Calculated properties

We ran DFT (r2SCAN) on Sc6Mg5Sb [Cmmm] and found that its K0 is 56 GPa.